According to r2SCAN on r2SCAN+rVV10 geometries, a surface N atom (bonded to 2 H and Si, and to S of the adsorbate; donating an H bond to N; level with the adsorbate-free surface's top heavy atom) beside adsorbed atomic S on NH₂- and NH-covered beta-phase Si₃N₄(0001) (6.0 and 6.0 per nm², respectively) (θ = 0.67 nm⁻²) (remark: at best metastable, as a reacted form is lower) has a Bader effective charge of nitrogen in the ground state of -1.46 e and a Bader charge of N with the core hole (hole charge included) of -1.40 e.